First-principles data

According to r2SCAN+rVV10, TlIn7S8 (R3m, no. 160) has a theoretical density of 4.96 g/cm3, an E_hull (compound itself excluded from the hull) of 71 meV per atom and an E_coh of 3.48 eV/atom.